polar orthorhombic (Pca21) ZrO₂ with Lu on 6.25% of the cation sites and compensating vacancies on 1.56% of the O sites, on a (001) polar-phase template at 0% epitaxial strain, in its own energetically favored orientation, one Zr₃₀Lu₂O₆₃ quasirandom configuration
functional: LDA
remark: not checked against measurements
shortest edge of the pseudocubic cell: 5.026 Å
middle edge of the pseudocubic cell: 5.054 Å
longest edge of the pseudocubic cell: 5.215 Å

HfZrO₄ (Pc, monoclinic), pair made of O-site C and Hf-site Mg (C(O)–Mg(Hf)), polar orthorhombic phase, Hf and Zr in alternate (001) planes, charge -1, spin 1/2, on the O site with 2 Hf and 1 Zr at a mean 2.11 Å, about C1 symmetry, nucleus: Mg with 6 O at 1.96 to 2.44 Å and 1 C at 2.33 Å, part of the defect, 2.33 Å from the atom with the most spin
functional: PBEsol on HSE06 geometries
quadrupole coupling eQVzz/h of ²⁵Mg: -7.97 MHz
net spin on the atom (in its Voronoi cell): 0.013 electrons

tetragonal Ta₂Si (I4/mcm, tetragonal), free-standing wire, 0.48 nm across and running along [110],, 10 atoms per unit cell, composition Ta₆Si₄, T = 300 K, transport along the wire axis
functional: RPBE on rescaled r2SCAN geometries
remark: not checked against measurements
ballistic conductance: 1.73 G₀
ballistic conductance per cross-sectional area: 0.715 ×10¹⁵ S/m²
ratio to the bulk's ballistic conductance per area: 1.80
ratio to the bulk's conductivity (at the same constant relaxation time): 2.76
share of the ballistic conductance in the majority spin channel: 58 %

the reaction SiH2I2* → SiHI2* + H* on Si-terminated C54-TiSi2(111) precovered with 10.3 Cl per nm², 1.36 nm² cell
functional: rev-vdW-DF2
remark: this method missed its lab check on clean surfaces' barriers; the layer has a lower arrangement that the search missed; the surface itself rearranges; counts from the reactant's rearranged layer; may include a further rebuilding of the surface; the barrier may be too low, as DFT didn't follow the whole path
energy of the transition state relative to the gas-phase reactant: 1.03 eV

monoclinic (P21/c) Hf0.75Zr0.25O2 with Ge on 6.25% of the cation sites, stress-free, one quasi-random Hf23Zr7Ge2O64 cell
functional: r2SCAN+rVV10
mean static permittivity (at fixed strain): 18.1
lowest principal static permittivity (at fixed strain): 15.2
middle principal static permittivity (at fixed strain): 18.5
highest principal static permittivity (at fixed strain): 20.5

wurtzite ZnO (P63mc), Cu on Zn's site next to Na on Zn's site, charge 0, spin 1, about Cs symmetry, nucleus: Cu with 4 O at 1.84 to 1.93 Å, part of the defect and with the most spin
functional: HSE06
remark: transition-metal guests' couplings missed their lab check; much of the isotropic part may be the PAW potential's error; the orbital term is left out, and may be large
isotropic ⁶³Cu hyperfine coupling a: -275 MHz

fluorinated β-Ga2O3(010), with 2.9 terminal F and 8.7 bridging F per nm², band of the antisymmetric Ga-F stretch of F bonded to two Ga (4 modes per cell), 1.4 nm² per periodic cell
functional: rev-vdW-DF2
remark: such values missed their lab check in r2SCAN+rVV10
harmonic wavenumber (intensity-weighted mean): 519 cm-1

W(110) with 0.9 Cl per nm² on its terrace, etch step *WO + *Cl → WOCl(g) (the W is an adatom, and takes Cl from the terrace), 1.13 nm² cell
functional: transition-state theory on RPBE//r2SCAN+rVV10
remark: not checked against measurements; a higher saddle may lie on the way; the products lie above the transition state; the saddle may be that of another motion
log10 of the rate constant of crossing the barrier in s⁻¹ (25 °C): 10.4
log10 of the rate constant of crossing the barrier in s⁻¹ (250 °C): 11.4
log10 of the rate constant of crossing the barrier in s⁻¹ (600 °C): 12.0

hydrogen interstitial (H_i) in amorphous Sn-Zn oxide with Sn:Zn = 1:1, realization no. 3 of the 155-atom cell
functional: HSE06 + transition-state theory with r2SCAN prefactors
remark: a learned potential made the glass; the activation energy is too high, to judge by measurements on In-Ga-Zn oxides
activation energy of the defect's diffusivity (charge +1, 100 to 400 °C): 1.01 eV
log10 of the diffusivity's Arrhenius prefactor in cm²/s (charge +1, 100 to 400 °C): -2.3

adsorbed SiH₃SiH₂ on Mo(110) (cyclopentadienyl precoverage 2.3 nm⁻²), slab cell with a surface area of 1.75 nm²
functional: r2SCAN+rVV10//rev-vdW-DF2
remark: the same calculation in rev-vdW-DF2 missed its lab check on clean surfaces; an adsorbate has partly split; an adsorbed state may be short-lived; the clean surface's cell may differ in width
change in adsorption energy from the clean surface (positive if weaker): -1.58 eV

baddeleyite-type HfO₂, pair made of Hf-site Ca and the Cu interstitial (Ca(Hf)–Cuᵢ), charge +1, atom: Ca with 7 O at 2.20 to 2.38 Å and 1 Cu at 2.56 Å, part of the defect
functional: HSE06 ΔSCF on r2SCAN geometries
remark: such values missed their lab check, which had only other elements
core-level Ca 2p binding-energy shift (relative to Ca on Hf's site at charge -2): 0.74 eV

clean cobalt (0001) surface, reaction Pt(MeCp)Me3 → Pt(MeCp)Me2* + Me* (dissociative adsorption), in-plane supercell area 0.84 nm²
functional: rev-vdW-DF2//r2SCAN+rVV10
remark: r2SCAN+rVV10 missed its lab check on barriers
activation barrier (from the adsorbed state): 0.40 eV
transition-state energy (relative to the separated reactants): -0.34 eV
reverse barrier: 1.35 eV
overall barrier (largest rise from any state to a later one): 0.40 eV

α-Al2O3 (R-3c), Cl on O's site next to Ge on Al's site, charge +1, spin 1/2, about C1 symmetry, nucleus: O with 3 Al at 1.85 to 2.01 Å and 1 Ge at 2.18 Å, 2.18 Å from the atom with the most spin
functional: DD-PBE0 on HSE06 geometries
remark: this charge is never the stable one
isotropic ¹⁷O hyperfine coupling a: -54.5 MHz
axial ¹⁷O hyperfine coupling b (A∥ = a + 2b): -12.2 MHz
net spin on the atom (in its Voronoi cell): 0.073 electrons

SiH on Rh(100), slab cell with a surface area of 1.16 nm²
functional: rev-vdW-DF2
remark: lies above a mixture of thinner and denser layers in rev-vdW-DF2
mean formation energy per adsorbate (2.6 per nm², against SiH4(g) and H2(g)): -2.60 eV

an extra O atom in amorphous Mo36Si18N46, mean over cells, without zero-point energy
functional: RPBE on rescaled r2SCAN geometries
remark: not checked against measurements; the glass itself settled at a saddle, which makes this unsure; a most stable site has a host atom moved to another place, and a lower one may have been missed; for H in metallic glasses such barriers are mostly above the measured ones; a learned potential made the glass
activation energy of diffusion: 2.93 eV

the product complex of the gas-phase ligand exchange Rh(C2H4)2(acac) + Si2H6 → RhH(C2H4)2 + CH3C(O)CHC(CH3)OSiH2SiH3, singlet; acac: acetylacetonate
functional: ωB97X-D3(BJ)
Rh-O distance (bond that the reaction breaks): 3.41 Å
Rh-O Mayer bond order (bond that the reaction breaks): 0.00
Si-H distance (bond that the reaction breaks): 3.16 Å
Si-H Mayer bond order (bond that the reaction breaks): 0.00
Rh-H distance (bond that the reaction forms): 1.61 Å
Rh-H Mayer bond order (bond that the reaction forms): 0.87

a-InZnO (In:Zn = 1:1), O atom (bonded to 1 In and 2 Zn; 3.25 Å from the defect) at interstitial H (charge -1; as a hydroxyl; nearest metals Zn at 2.5 Å, Zn at 2.5 Å, In at 2.6 Å, In at 2.9 Å and In at 3.1 Å)
functional: HSE06 on r2SCAN geometries
remark: such values missed their lab check; a learned potential made the glass; it may ionize in a larger cell; metals trap two of the electrons, and in HSE06 such forms are almost never as stable as charge +1; includes a lasting rearrangement of the glass
quadrupole coupling C_Q of ¹⁷O: 5.44 MHz

amorphous In-Ga-Zn oxide (In:Ga:Zn = 1:1:4), O atom (bonded to 2 In, 1 Ga and 1 Zn at 1.84 to 2.17 Å), defect-free, quenched sample 6
functional: HSE06 on r2SCAN geometries
remark: such values missed their lab check; a learned potential made the glass
quadrupole coupling C_Q of ¹⁷O: -2.27 MHz

interstitial B near the interface of SiO2 on Si(001) (model 2), 0.6 Å into the Si from interface 1, bonded to 2 O + 1 Si at charge +1, bonded to 2 O + 1 Si at charge -1
functional: HSE06
remark: one site in one model; this method missed its lab check
isotropic Si-29 hyperfine coupling of the atom with the most spin (charge state 0): -306.3 MHz

polar orthorhombic (Pca21) Hf₀.₅Zr₀.₅O₂ with Er on 6.25% of the cation sites and compensating vacancies on 1.56% of the O sites, Hf₁₅Zr₁₅Er₂O₆₃ SQS (one configuration), (001) film strained biaxially by +2%, collective polarization reversal with role reversal of polar and spacer layers
functional: r2SCAN+rVV10
mean travel of the anions relative to the cations: 0.491 Å
effective charge of an anion over its travel: -1.87 e

ligand exchange between [Ta(C₂H₃O₂)(OH)₅]⁻ and C₂H₄O₂ yielding [TaO(C₂H₃O₂)₂(OH)₂(H₂O)]⁻ and H₂O in aqueous solution, ligand, in any protonation state: acetate
functional: PBE0-D3(BJ)/SMD//B3LYP-D4 with no outer waters
remark: not checked against measurements, and ωB97M-V/SMD's mean absolute error on binding constants is 9.3 log units
log10 of the equilibrium constant at 25 °C: 2.9

the gas-phase dissociative ionization e⁻ + As(NEt2)2(OH) → As(NEt2)2 + OH⁺ + 2 e⁻
functional: r2SCAN-D4//ωB97X-D3(BJ)
remark: not checked against measurements
thermochemical threshold energy at 0 K: 16.47 eV

bare Ir(111), O atom (in C2CoNO3; bonded to C; O-C 1.14 Å) of reacted Co(CO)3(NO) (split into C2CoNO3 (on Ir) and CO (on Ir)), coverage 0.98 per nm²
functional: RPBE ΔSCF on r2SCAN+rVV10 geometries
remark: not checked against measurements; other products may be lower; a charge-transfer final state, so the main line may lie higher
core-level O 1s binding-energy shift (relative to O bonded to C in gaseous Co(CO)3(NO), after adding the adsorbate-free surface's work function): -2.40 eV

clean monoclinic ZrO₂(001) surface, etch step Br2(g) → Br (on 1 O) + Br (on 2 Zr), with the surface's O-Zr and Zr-O formed, and O-Zr and Zr-O parted (Br2 breaking its Br-Br bond), 1.07 nm² slab cell
functional: rev-vdW-DF2//r2SCAN+rVV10
remark: not checked against measurements; a higher saddle may lie on the way; the saddle covers only a later part of the step; the saddle may be that of another motion; the surface is metastable, as it has a lower form
activation barrier (from the start of the path): 0.50 eV
transition-state energy (relative to the separated reactants): -1.03 eV